Simulation summary

Compound	Space group	Case	Functional	Remark	Result
α-cristobalite SiO2(101) surface with 4.9 single silanol groups per nm²	-	Al atom (in AlCl; bonded to Cl, and to 2 O and Si of the surface) of reacted AlCl (turned into AlClHO (with OH from the slab, on O and Si)), surface concentration Γ = 0.61 nm⁻²	r2SCAN ΔSCF on r2SCAN+rVV10 geometries	its lab check passed, but had no case like this; its calibration, in a metal, may not carry over; other products may be lower	Al 2p3/2 binding energy (referenced to the vacuum level of the adsorbate-free surface, calibrated to one measured line) 80.15 eV
ordered Hf0.5Zr0.5O2	Pc	substitutional Ta impurity at the Hf site adjacent to an O self-interstitial (Ta_Hf–O_i), polar orthorhombic phase, Hf and Zr in alternate (001) planes, charge +1, at a 3-fold site of O, C1 symmetry, local vibrational mode: the only one, mainly a stretch of O-O	HSE06 at r2SCAN's lattice	its lab check passed, but had no case like this	harmonic vibrational frequency 1058 cm⁻¹
V_N–In_B pair in isolated 1L h-BN	-	-	HSE06	depends on the cell's size; a lower bound, as the guest's own compounds aren't counted; not checked against measurements	ΔHf(q = 0), B-rich, In referenced to its elemental solid 7.12 eV; ΔHf(q = 0), N-rich, In referenced to its elemental solid 7.12 eV
NbSi2	P6222	substitutional Cu impurity at the Si site (Cu_Si)	PBEsol + defect scattering theory	not checked against measurements	Δρ0,avg/c in the dilute limit 30.2 μΩ cm per at.%
bare TiN(100)	-	reaction Hacac → acac* + H* (by O-H scission, with the H going to the surface's N; Hacac = acetylacetone (enol)), 1.16 nm² cell, gas at 10 Pa	transition-state theory on optB88-vdW//r2SCAN+rVV10	r2SCAN+rVV10 missed its lab check on sticking probabilities; a structure isn't fully relaxed	Ea(from adsorbed state, 250 °C) in the Arrhenius rate law 0.76 eV; log10 of the forward rate constant from the adsorbed state (s⁻¹) at 250 °C 7.1; log10 of the rate constant of the reverse reaction in s⁻¹ at 250 °C 10.4; log10 of the forward rate per site in s⁻¹ at 250 °C, ignoring the reverse reaction 4.4
GeSi3	P-4m2	Sr on Ge's site, an ordered alloy	DD-RSH-CAM	-	nearest-neighbor Sr-Si distance (charge state +1) 2.91 Å; off-center displacement of Sr (charge state +1) 1.13 Å; nearest-neighbor Sr-Si distance (charge state 0) 2.96 Å; off-center displacement of Sr (charge state 0) 1.11 Å; nearest-neighbor Sr-Si distance (charge state -1) 3.01 Å; off-center displacement of Sr (charge state -1) 1.10 Å
25 cat.% Zr-doped tetragonal HfO2 (P42/nmc), dopants filling adjacent cation planes in turn normal to the polar-phase b axis	-	unstrained Hf24Zr8O64 supercell	r2SCAN+rVV10	not checked against measurements	mean optical dielectric constant 4.85
an interstitial O2 molecule in amorphous In-Ga-Zn oxide (In:Ga:Zn = 3:1:2)	-	at a site beside a void where it rests at charge 0 as a triplet O2 molecule, with O bonded to no metal, and O bonded to no metal	HSE06 (relaxed in HSE06)	a learned potential made the glass; not checked against measurements, and a related check on crystals missed; one site in one model; includes a lasting rearrangement of the glass	U_eff 0.92 eV